DFT results

Sn substituting for Cu at the Σ5 (310)[001] symmetric tilt grain boundary in θ-CuAl2, number of solute atoms per unit GB area = 2.2 nm⁻²; r²SCAN (remark: may include another fault beside the boundary; the solute changed the boundary's structure); nearest-neighbor Sn-Cu distance (shortest) 2.48 angstrom; nearest-neighbor Sn-Al distance (shortest) 2.79 angstrom; net atomic charge of the Sn solute from Bader analysis -0.62 e; expansion normal to the boundary relative to the clean boundary 0.26 angstrom